Simulation summary

Formula, Case, Method, Remark, "log10(sr) at 300 °C, with sr the reactive sticking coefficient without blocking by the layer"
H loss from adsorbed HCOOH to give COOH* and H* on Mo(110) after preadsorption of 2.3 C5H5 per nm², slab cell with a surface area of 1.75 nm², harmonic transition-state theory on optB88-vdW//rev-vdW-DF2, the same calculation in rev-vdW-DF2 missed its lab check on clean surfaces' barriers; any barrier to entering the layer is left out, 0.0